{"formula": "initially bare Al(111), then modified (added Cl: 14.5 per nm²)", "case": "recoil ejection of AlCl from the surface, kick along the outward normal to the group fragment of 1 Al and 1 Cl as a whole with ligands that it shared with its neighbours, which has 8 Al-Al and 1 Cl-Al bonds to the surface and whose Al lies 5.68 Å below the highest atom, 0.83 nm² cell at 0 K", "xc": "r²SCAN", "mean Al-Al anchoring bond length, pre-kick [Å]": 2.85, "Cl–Al bond length to the surface before the recoil [Å]": 2.18, "pre-kick Al-Cl bond length in the group [Å]": 2.59, "net Bader (AIM) charge on the group in the pre-recoil state [e]": -0.46, "Bader charge on the kicked Al atom before the kick [e]": 0.38, "mean Bader charge ⟨q_Al⟩ of its bonding partners before the recoil [e]": 0.42}